First-principles data

When an O atom (neighbours Ga at 1.88 Å (which has 4 O), Ga at 1.95 Å (4 O), Ga at 2.02 Å (4 O); 1.68 Å from the defect) at an O vacancy (charge +2; the missing O was bonded to 1 In and 2 Ga; nearest metals Ga at 1.9 Å, Ga at 2.0 Å, In at 2.4 Å, Ga at 3.3 Å and Ga at 3.5 Å) in low-density amorphous structure of InGaZnO₄ at 4.75 grams per cubic centimetre (broadening width 1 eV, energies corrected to reproduce the experimental peak in ZnO) is calculated with r2SCAN with half a core hole (remark: such values missed their lab check; a learned potential made the glass), the onset of the O K-edge absorption (where the cross-section reaches 0.25 Mb) is 532.23 eV, the centroid of the O K-edge absorption (over 528 to 548 eV) is 539.07 eV, the peak energy of the O K-edge absorption (1st of 3 peaks) is 535.4 eV, the peak energy of the O K-edge absorption (2nd of 3 peaks) is 538.8 eV and the peak energy of the O K-edge absorption (3rd of 3 peaks) is 542.1 eV.